Simulation summary

In4GaAs2Sb3 (I-4m2), (100) surface, 8.9 Å film | AM05 | calculated band gap 0.5 eV